DFT results

Q: What does B3LYP-D4/C-PCM with no outer waters give for [Ce(C6H4O2)2(OH)(H2O)]2- (solvent: water) (roughly trigonal prismatic, doublet, ligand bound by 4 phenolic O; ligand, in any protonation state: catecholate)?
A: The largest harmonic wavenumber is 3824 cm⁻¹.

Task: estimate the B3LYP-D4/C-PCM with no outer waters result for aqueous [Zn(C7H4O3)(H2O)4] (octahedral, singlet, ligand bound by 1 carboxyl O and 1 phenolic O; ligand, in any protonation state: salicylate).
Answer: largest harmonic wavenumber 3832 cm⁻¹

Q: What does B3LYP-D4/C-PCM with no outer waters give for the [Ce(C3H3O4)(H2O)7]3+ cation in aqueous media (tricapped trigonal prismatic, singlet, ligand bound by 2 carboxyl O, protonated at carboxyl O; ligand, in any protonation state: malonate)?
A: The largest harmonic wavenumber is 3830 cm⁻¹.

Task: estimate the B3LYP-D4/C-PCM with no outer waters result for the aqueous [VO(C2H3O2)(H2O)4]⁺ ion (distorted octahedral, doublet, ligand bound by 1 carboxyl O; ligand, in any protonation state: acetate).
Answer: largest harmonic wavenumber 3829 cm⁻¹

Q: What does B3LYP-D4/C-PCM with no outer waters give for aqueous [Fe(NO3)(OH)(H2O)4] (octahedral, quintet, ligand bound by 1 O; ligand, in any protonation state: nitrate)?
A: The largest harmonic wavenumber is 3836 cm⁻¹.

Task: estimate the B3LYP-D4/C-PCM with no outer waters result for [Mn(C2H4NO2)(OH)(H2O)3] in aqueous solution (distorted octahedral, sextet, ligand bound by 1 amine N and 1 carboxyl O; ligand, in any protonation state: glycinate).
Answer: largest harmonic wavenumber 3840 cm⁻¹

Task: estimate the B3LYP-D4/C-PCM with no outer waters result for aqueous [Zn(C3H4N2)2(OH)(H2O)2]⁺ (trigonal bipyramidal, singlet, ligand bound by 2 ring N, protonated at ring N ×2; ligand, in any protonation state: pyrazole).
Answer: largest harmonic wavenumber 3839 cm⁻¹